formula, symmetry, method, theoretical band gap [eV]
hexagonal Ti6Ge2Pt, #189, DFT (LDA), 0.00